Computed values

With MACE-MPA-0 (machine-learned potential), we obtain for CdSn$_3$Cu$_2$O$_6$ [P4mm, No. 99] (remark: doubtful: it includes the strain energy of another functional's geometry) a ΔE$_f$ of -1.02 eV per atom.
Calculations on ordered PtGe$_{0.5}$Si$_{0.5}$ [P2$_1$, No. 4] with MACE-MPA-0 (machine-learned potential) (remark: doubtful) yield a ΔE$_f$ of -0.43 eV per atom.
When GeO2 (phase not stated) is measured, the formation enthalpy is -580 kJ/mol (298 K). With r2SCAN meta-GGA, we obtain for GeO$_2$ [C222$_1$, No. 20] (remark: doubtful: it includes the strain energy of another functional's geometry) a ΔE$_f$ of -1.74 eV per atom.
Calculations on a freestanding sheet of BiSbSe$_3$ with PET-OMat-S (machine-learned potential) yield a ΔE$_f$ of -0.32 eV per atom.
Calculations on LiSrLaHf$_3$O$_9$ [P3m1, No. 156] with r2SCAN meta-GGA (remark: doubtful: it includes the strain energy of another functional's geometry) yield a ΔE$_f$ of -3.59 eV per atom.
With DFT (PBEsol), we obtain for PbSrTi$_2$O$_6$ [Amm2, No. 38] a ΔE$_f$ of -2.82 eV per atom.
With DFT (PBEsol), we obtain for Cd$_5$OSe$_4$ [I4/mmm, No. 139] a ΔE$_f$ of -0.51 eV per atom.
Calculations on Mg3ZnO4 [Cmmm] with DFT (PBE) yield a ΔE$_f$ of -2.41 eV per atom.
With r2SCAN meta-GGA, we obtain for V2STe2 [P3m1] (remark: doubtful: it includes the strain energy of another functional's geometry) a ΔE$_f$ of -0.60 eV per atom.
Calculations on Ta2NbN3 [Ima2] with WC yield a ΔE$_f$ of -1.59 eV per atom.
With SevenNet-0 (machine-learned potential), we obtain for KSrLaTeO$_6$ [F$\bar{4}$3m, No. 216] a ΔE$_f$ of -1.98 eV per atom.
Calculations on Fe2IrNi3B6 [Amm2] with SevenNet-0 (machine-learned potential) (remark: doubtful: it relaxed to a cell whose proportions differ from the given one's by over 8%) yield a ΔE$_f$ of -0.28 eV per atom.
Calculations on TiFe$_3$Co$_2$ [Cmmm, No. 65] with DFT (PBE) (remark: doubtful) yield a ΔE$_f$ of -0.12 eV per atom.
Calculations on WPtS$_4$ [P2/m, No. 10] with r2SCAN meta-GGA (remark: doubtful: it includes the strain energy of another functional's geometry) yield a ΔE$_f$ of -0.39 eV per atom.
With DFT (PBEsol), we obtain for ordered Ga$_{0.25}$Al$_{0.75}$N [Pm, No. 6] (Pm order with 38% unlike pairs) a ΔE$_f$ of -1.29 eV per atom.
Calculations on SrCaNb$_2$O$_6$ [P4/mmm, No. 123] with SevenNet-l3i5 (machine-learned potential) yield a ΔE$_f$ of -2.70 eV per atom.
With WC, we obtain for LaYRh6Ga4 [P6/mmm] (remark: doubtful: it includes the strain energy of another functional's geometry) a ΔE$_f$ of -0.79 eV per atom.
Calculations on TiW [P3m1, No. 156] with DFT (PBE) (remark: doubtful: it includes the strain energy of another functional's geometry) yield a ΔE$_f$ of 0.28 eV per atom.
Calculations on Fe$_3$Pt$_5$ [Pm, No. 6] with AM05 (remark: doubtful: it includes the strain energy of another functional's geometry) yield a ΔE$_f$ of -0.08 eV per atom.
With r2SCAN meta-GGA, we obtain for ZrNiGe$_2$Si$_2$ [C2, No. 5] (remark: doubtful: it includes the strain energy of another functional's geometry) a ΔE$_f$ of 0.00 eV per atom.
Calculations on a freestanding sheet of Sb$_2$TaNbS$_8$ with PET-MAD-S 1.6 (machine-learned potential) yield a ΔE$_f$ of -0.72 eV per atom.
Calculations on HgGeNP [P$\bar{6}$m2, No. 187] with PET-MAD-S 1.6 (machine-learned potential) (remark: doubtful: it includes the strain energy of another functional's geometry) yield a ΔE$_f$ of 1.30 eV per atom.
With PET-OMat-S (machine-learned potential), we obtain for Mn2SbCd [P-6m2] a ΔE$_f$ of 0.30 eV per atom.
With optB86b-vdW, we obtain for ZnGa$_2$Se$_4$ [Ama2, No. 40] (remark: doubtful: it includes the strain energy of another functional's geometry) a ΔE$_f$ of -0.61 eV per atom.
Calculations on Au$_5$PdSn$_2$ [Pmm2, No. 25] with r2SCAN meta-GGA yield a ΔE$_f$ of -0.10 eV per atom.
Calculations on LaBiAl$_2$O$_6$ [I$\bar{4}$2m, No. 121] with SCAN (remark: doubtful: it includes the strain energy of another functional's geometry) yield a ΔE$_f$ of -3.00 eV per atom.
With SevenNet-l3i5 (machine-learned potential), we obtain for YInGa$_2$O$_6$ [R3, No. 146] a ΔE$_f$ of -2.14 eV per atom.
With r2SCAN meta-GGA, we obtain for MoAsI [P$\bar{6}$m2, No. 187] (remark: doubtful: it includes the strain energy of another functional's geometry) a ΔE$_f$ of 0.21 eV per atom.
Calculations on Al2AsBr [Cm] with MACE-MPA-0 (machine-learned potential) (remark: doubtful: it includes the strain energy of another functional's geometry) yield a ΔE$_f$ of -0.37 eV per atom.
Calculations on GeSiO4 [Imm2] with DFT (PBE) yield a ΔE$_f$ of -2.16 eV per atom.
With DFT (PBEsol), we obtain for Cu$_4$PbP$_{10}$ [R3m, No. 160] a ΔE$_f$ of -0.14 eV per atom.
Experiment gives ReO3 (Pm-3m) a formation enthalpy of -605 kJ/mol (298 K). Calculations on cubic ReO$_3$ [Pm$\bar{3}$m, No. 221] (started as R-3c) with DFT-LDA yield a ΔE$_f$ of -1.95 eV per atom.